HSE06 predicts that a Cl_O center (next to 1 Ge) in melilite-type Ba₂Ge₂MgO₇ (sublattice concentration 1/14) has a lattice constant a of 8.414 angstrom, a length of lattice vector c of 5.784 angstrom, a mean dopant–nearest-neighbour distance of 2.543 angstrom and a lattice volume change on a per-atom basis of 4.433 %.
optPBE-vdW predicts that La₂MgPt₃Zn₄ (C222, No. 21) has a density of states within about 0.4 eV of the Fermi energy of 0.531 states/eV per atom.
PBEsol predicts that an As_Te center (site 1 of 2) in Cu₂LaO₂Te₂Y (P4mm, No. 99) (sublattice concentration 1/8) has a substitution energy of 0.42 eV.
HSE12 predicts that the (010) surface of Sr2ZnGa2 (C2/m) (9.4 Å film) has a calculated band gap of 0.00 eV.